cubic MnFeAs (No. 216) by DFT (PBEsol) → second-order elastic constant C$_{12}$ 125.9 GPa, second-order elastic constant C$_{44}$ 77.33 GPa, largest local magnetic moment (spin contribution) 2.377 μ_B, ν (Hill average) 0.313, longitudinal wave speed c$_L$ in a polycrystal 5.879 km/s, transverse elastic wave velocity in the polycrystal 3.069 km/s; vs measured: MnFeAs (Cu2Sb type, P4/nmm): ordered moment 3.6 μB (for Mn, M(II) site, mainly Mn)
MnPdNiGa (I-4m2) by DFT (PBEsol) → second-order elastic constant C$_{12}$ 155.6 GPa, second-order elastic constant C$_{13}$ 150.1 GPa, second-order elastic constant C$_{33}$ 237.0 GPa, second-order elastic constant C$_{44}$ 86.25 GPa, largest local magnetic moment (spin contribution) 3.500 μ_B, ν (Hill average) 0.341
cubic Nb$_2$MoCo (No. 225) by DFT (PBEsol) → second-order elastic constant C$_{12}$ 159.3 GPa, second-order elastic constant C$_{44}$ 80.92 GPa, largest local magnetic moment (spin contribution) 0.995 μ_B, ν (Hill average) 0.330, longitudinal wave speed c$_L$ in a polycrystal 5.940 km/s, transverse elastic wave velocity in the polycrystal 2.992 km/s
tetragonal VFePtPd (No. 119) by DFT (PBEsol) (remark: doubtful) → second-order elastic constant C$_{12}$ 207.3 GPa, second-order elastic constant C$_{13}$ 166.9 GPa, second-order elastic constant C$_{33}$ 304.4 GPa, second-order elastic constant C$_{44}$ 141.7 GPa, largest local magnetic moment (spin contribution) 2.485 μ_B, ν (Hill average) 0.308
tetragonal MnSi$_2$ (No. 139) by DFT (r2SCAN) → second-order elastic constant C$_{12}$ 168.1 GPa, second-order elastic constant C$_{13}$ 109.7 GPa, second-order elastic constant C$_{33}$ 486.6 GPa, second-order elastic constant C$_{44}$ 190.3 GPa, largest local magnetic moment (spin contribution) 1.160 μ_B, orbital moment m$_{orb}$ of the most strongly magnetic element 0.002 μ_B
tetragonal WFePt$_2$ (No. 123) by DFT (PBEsol) → second-order elastic constant C$_{12}$ 80.16 GPa, second-order elastic constant C$_{13}$ 184.3 GPa, second-order elastic constant C$_{33}$ 405.8 GPa, second-order elastic constant C$_{44}$ 155.8 GPa, largest local magnetic moment (spin contribution) 2.967 μ_B, ν (Hill average) 0.275
Mn3Ni (I4/mmm) by DFT (PBEsol) (remark: doubtful) → second-order elastic constant C$_{12}$ 160.7 GPa, second-order elastic constant C$_{13}$ 131.5 GPa, second-order elastic constant C$_{33}$ 301.9 GPa, second-order elastic constant C$_{44}$ 188.7 GPa, largest local magnetic moment (spin contribution) 1.424 μ_B, ν (Hill average) 0.214
CoNi2Cu (R-3m) by DFT (PBEsol) → second-order elastic constant C$_{12}$ 148.5 GPa, second-order elastic constant C$_{13}$ 118.3 GPa, second-order elastic constant C$_{33}$ 397.4 GPa, second-order elastic constant C$_{44}$ 80.17 GPa, largest local magnetic moment (spin contribution) 1.690 μ_B, ν (Hill average) 0.303
cubic VIrCoAl (No. 216) by DFT (PBEsol) → second-order elastic constant C$_{12}$ 201.3 GPa, second-order elastic constant C$_{44}$ 138.8 GPa, largest local magnetic moment (spin contribution) 1.312 μ_B, ν (Hill average) 0.327, longitudinal wave speed c$_L$ in a polycrystal 5.761 km/s, transverse elastic wave velocity in the polycrystal 2.924 km/s
tetragonal CoPt$_2$Ni (No. 139) by DFT (PBEsol) → second-order elastic constant C$_{12}$ 207.9 GPa, second-order elastic constant C$_{13}$ 196.3 GPa, second-order elastic constant C$_{33}$ 342.6 GPa, second-order elastic constant C$_{44}$ 144.7 GPa, largest local magnetic moment (spin contribution) 1.904 μ_B, ν (Hill average) 0.299
rhombohedral CoPtNiAl (No. 160) by DFT (PBEsol) → second-order elastic constant C$_{12}$ 142.0 GPa, second-order elastic constant C$_{13}$ 123.0 GPa, second-order elastic constant C$_{33}$ 365.9 GPa, second-order elastic constant C$_{44}$ 79.56 GPa, largest local magnetic moment (spin contribution) 1.231 μ_B, ν (Hill average) 0.311
cubic Ti$_3$Ru (No. 225) by DFT (PBEsol) → second-order elastic constant C$_{12}$ 109.8 GPa, second-order elastic constant C$_{44}$ 40.83 GPa, largest local magnetic moment (spin contribution) 0.540 μ_B, ν (Hill average) 0.360, longitudinal wave speed c$_L$ in a polycrystal 5.463 km/s, transverse elastic wave velocity in the polycrystal 2.555 km/s